| Crystal | Space group | Functional | Formation energy per atom [eV per atom] |
|---|---|---|---|
| rhombohedral ZnPtO₃ | R-3, No. 148 | r2SCAN meta-GGA | -1.01 |